| compound | symmetry | system | theory | result | lab value |
|---|---|---|---|---|---|
| Bi2Te3 | R-3m | sheet, 2 layers | DFT (LDA) | VBM depth below vacuum 5.20 eV | Bi2Te3 (R-3m): ionisation energy = 5.3 eV (photoemission threshold) |
| α-cesium fluorosulfinate (010) | - | 12.6 Å film | hybrid DFT (HSE06) | EA 1.63 eV | - |